Computed values

1. Li2MoO4 (R-3): HSEsol lattice constant a 14.224 Å, lattice constant c 9.481 Å; vs experimental value: a = 14.33, c = 9.584 Å